Formula	System	Theory	Remark	Average Born effective charge of P along the a axis [e]	Mean Born effective charge Z*_bb of P [e]	Average Born effective charge of P along the c axis [e]	Average Born effective charge of O along the a axis [e]	Mean Born effective charge Z*_bb of O [e]	Average Born effective charge of O along the c axis [e]
rutile TiO2 codoped with 1 Y_Ti and 1 P_Ti per 16 f.u.	lowest-energy configuration found, relaxed to zero stress, space group P1, parent rutile axes with a ≤ b	PBEsol on r2SCAN+rVV10 geometries	not checked against measurements; the rutile cell can't hold a distortion that may lower it	4.34	3.99	4.26	-2.72	-2.75	-3.36